r²SCAN-D4//ωB97X-D3(BJ) gives the gas-phase dissociative electron attachment e⁻ + Si(NH2)(OMe)2 → Si(NH2)(OMe)⁻ + OCH3 (remark: not checked against measurements) a thermochemical threshold energy at 0 K of 3.18 eV.
r²SCAN-D4//ωB97X-D3(BJ) gives the gas-phase dissociative electron attachment e⁻ + Ir(NMe2)3 → Ir(NMe2)2⁻ + NMe2 (remark: not checked against measurements) a thermochemical threshold energy at 0 K of 1.95 eV.
PBE0-D3(BJ)//ωB97X-D3(BJ) gives the gas-phase dissociative ionization e⁻ + As(SiMe3)Cl2 → AsCl2⁺ + SiMe3 + 2 e⁻ (remark: not checked against measurements) a thermochemical threshold energy at 0 K of 11.36 eV.
PBE0-D3(BJ)//ωB97X-D3(BJ) gives the gas-phase dissociative ionization e⁻ + SnMe3(SMe) → SnMe3 + SMe⁺ + 2 e⁻ (remark: not checked against measurements) a thermochemical threshold energy at 0 K of 12.14 eV.
r²SCAN-D4//ωB97X-D3(BJ) predicts that the gas-phase dissociative ionization e⁻ + MoO2Cl2(SMe2) → MoOCl2(SMe2) + O⁺ + 2 e⁻ (remark: not checked against measurements; a ground state's spin is unsure) has a thermochemical threshold energy at 0 K of 19.60 eV.
r²SCAN-D4//ωB97X-D3(BJ) predicts that the gas-phase dissociative electron attachment e⁻ + GeH(OMe)3 → Ge(OMe)3 + H⁻ (remark: not checked against measurements) has a thermochemical threshold energy at 0 K of 2.59 eV.
CCSD(T)//ωB97X-D3(BJ) predicts that the gas-phase dissociative electron attachment e⁻ + AlH(NMe2) → Al(NMe2) + H⁻ (remark: not checked against measurements) has a thermochemical threshold energy at 0 K of 1.04 eV.
PBE0-D3(BJ)//ωB97X-D3(BJ) gives the gas-phase ion-pair formation e⁻ + SiMe(OMe)3 → Si(OMe)3⁺ + CH3⁻ + e⁻ (remark: not checked against measurements) a thermochemical threshold energy at 0 K of 10.24 eV.
CCSD(T)//ωB97X-D3(BJ) predicts that dissociative electron attachment to gas-phase RuBr yielding Br⁻ and Ru (remark: not checked against measurements; includes a large, rough spin-orbit shift; an atom's spin-orbit lowering may be too small) has a thermochemical threshold energy at 0 K of -0.08 eV.
PBE0-D3(BJ)//ωB97X-D3(BJ) gives the gas-phase dissociative electron attachment e⁻ + Si(NMe2)2 → Si(NMe2) + NMe2⁻ (remark: not checked against measurements) a thermochemical threshold energy at 0 K of 2.98 eV.
r²SCAN-D4//ωB97X-D3(BJ) predicts that dissociative ionization of gas-phase BHFCl by electron impact to give BFCl⁺ + H + 2e⁻ (remark: not checked against measurements) has a thermochemical threshold energy at 0 K of 12.31 eV.
r²SCAN-D4//ωB97X-D3(BJ) gives the gas-phase dissociative ionization e⁻ + SeMe(NCO) → Se(NCO) + CH3⁺ + 2 e⁻ (remark: not checked against measurements) a thermochemical threshold energy at 0 K of 12.56 eV.
B2GP-PLYP-D3(BJ)//ωB97X-D3(BJ) gives the gas-phase dissociative ionization e⁻ + WF2Cl3 → WF2Cl2⁺ + Cl + 2 e⁻ (remark: not checked against measurements) a thermochemical threshold energy at 0 K of 11.54 eV.
r²SCAN-D4//ωB97X-D3(BJ) gives the gas-phase ion-pair formation e⁻ + Ir(NO) → Ir⁻ + NO⁺ + e⁻ (remark: not checked against measurements; includes a large, rough spin-orbit shift) a thermochemical threshold energy at 0 K of 11.18 eV.
B2GP-PLYP-D3(BJ)//ωB97X-D3(BJ) gives the gas-phase dissociative electron attachment e⁻ + AlCl2(OtBu) → AlCl(OtBu)⁻ + Cl (remark: not checked against measurements) a thermochemical threshold energy at 0 K of 3.14 eV.
PBE0-D3(BJ)//ωB97X-D3(BJ) predicts that gas-phase negative ion formation via e⁻ + LaOF → LaO + F⁻ (remark: not checked against measurements) has a thermochemical threshold energy at 0 K of 2.79 eV.